Calculated properties

PET-MAD-S 1.6 (machine-learned potential) run on ordered PdSi0.5Ge2.5P2 (P1) finished: shear modulus (Hill average) = 53.13 GPa, Young's modulus (Hill average) = 133.7 GPa, highest zone-centre vibration of the computed cell = 382.6 cm⁻¹, energy of mixing from PdSi3P2 and PdGe3P2 in the P1 structure = 16.16 meV/atom, Poisson's ratio (Hill average) = 0.258, longitudinal speed of sound in a polycrystal = 5.472 km/s
EAM (force field) run on Ag5Cu (P4/mmm), (110) surface, 4.0 Å film finished: surface energy = 1.07 J/m2
GGA-PBEsol run on Mg2Pd4In3 (P-3m1), Au substituting for Pd (14-fold site), 1 in 16 finished: substitution energy = 0.38 eV
HSE run on Hf2ZrVN4 (hafnium zirconium vanadium nitride) (R3m), (11-20) face, 4.7 Å thick layer finished: work function = 3.15 eV
rVV10 run on tungstenite (tungsten disulphide) (P63/mmc), Sn_{W}, substituted fraction x = 1/8 finished: substitution energy = 4.97 eV
GGA-PBEsol run on Zr4NbZn3 (P4/mmm), Ta substituting for Nb, 1 in 4 finished: substitution energy = 0.15 eV
r²SCAN run on Ca3Mg2AgTl6Al3 (F222) finished: mean distance from Ag to its 8 nearest neighbours = 2.978 Å
rVV10 run on Zr3Se4Te2 (C2/m), sheet, 2 layers finished: cleavage energy = 0.41 J/m2
r²SCAN run on Sr2CoOsO6 (strontium cobalt osmium oxide) (I4/m) finished: density of states within about 0.2 eV of the Fermi level = 0.686 states/eV per atom, spin polarisation near the Fermi level = 24.72 %, largest spin moment on one atom = 2.789 μB
GGA-PBEsol run on SnGe4Si (Cm) finished: bulk modulus = 64 GPa
HSE run on tetragonal strontium hafnium oxide (I4/mcm), Co_{Hf}, substituted fraction x = 1/6 finished: calculated gap between filled and empty levels = 2.085 eV, net spin moment of the cell = 1 μB, largest spin moment on one atom = 1.028 μB
optB88-vdW run on ZrSnPtS6 (zirconium tin platinum sulfide) (Cm), 2D slab, 2 monolayers finished: ionization potential = 6.70 eV